Calculated properties

Mg₃ZnO₄ (space group P-43m) was studied in DFT-PBE, where its wavenumber of the lowest-lying optical phonon at the Brillouin zone centre (negative if imaginary) equals 179.6 cm^-1, its ε∞ (isotropic average) equals 3.356, its directionally averaged long-wavelength refractive index equals 1.832 and its optical anisotropy Δn (ne − no) equals 0.000.

MgGeNSb (space group P3m1) was studied in DFT-r2SCAN, where its wavenumber of the lowest-lying optical phonon at the Brillouin zone centre (negative if imaginary) equals 109.5 cm^-1.

Within GFN1-xTB (tight binding), WMo₃S₈ (space group Pmm2) (remark: doubtful: it relaxed to a cell whose proportions differ from the given one's by over 8%) is found to have a wavenumber of the lowest-lying optical phonon at the Brillouin zone centre (negative if imaginary) of 21.96 cm^-1.

Within DFT-PBEsol, cubic boron phosphide (-1.2% equibiaxial strain in (110)) is found to have a wavenumber of the lowest-lying optical phonon at the Brillouin zone centre (negative if imaginary) of 818.6 cm^-1, an ε∞ (isotropic average) of 9.336 and a directionally averaged long-wavelength refractive index of 3.055. As measured, unstrained BP (F-43m) has a refractive index of 3.32 (at 488 nm, 298 K, Brewster angle). As measured, unstrained BP (zincblende, F-43m) has an electronic permittivity of 8.6.

SnPtS₄ (space group P2/m) (-0.5% equibiaxial strain in (100)) was studied in PBE+D3(BJ), where its wavenumber of the lowest-lying optical phonon at the Brillouin zone centre (negative if imaginary) equals 100.8 cm^-1.

CuSe (copper(II) selenide) (space group P6₃mc) was studied in PET-OMAD-S (machine-learned potential), where its wavenumber of the lowest-lying optical phonon at the Brillouin zone centre (negative if imaginary) equals 57.69 cm^-1.

Within DFT-PBEsol, Ca₂Cl₃Br (space group P-6m2) is found to have a wavenumber of the lowest-lying optical phonon at the Brillouin zone centre (negative if imaginary) of 29.94 cm^-1 and an ε∞ (isotropic average) of 2.624.

Al₃PAs₂ (space group Imm2) (+2% strain along [100], no Poisson relaxation) was studied in DFT-PBE, where its wavenumber of the lowest-lying optical phonon at the Brillouin zone centre (negative if imaginary) equals 98.65 cm^-1 and its ε∞ (isotropic average) equals 9.170.